Compound & Symmetry & System & Functional & Wavenumber of the lowest-lying optical phonon at the Brillouin zone centre (negative if imaginary) [cm-1] \\
\hline
monoclinic calcium arsenide CaAs3 & C2/m & - & r²SCAN & 37.24 \\
tetragonal AlB2N3 & P-4m2 & (001) biaxial strain, ε = +1% & GGA-PBEsol & 195.1 \\
CrB-type yttrium monosilicide & - & (100) biaxial strain, ε = +3% & MACE-MPA-0 (machine-learned potential) & 126.4 \\
tetragonal intermetallic Ta2Co & I4/mcm & (001) biaxial strain, ε = -2% & GGA-PBEsol & 109.9 \\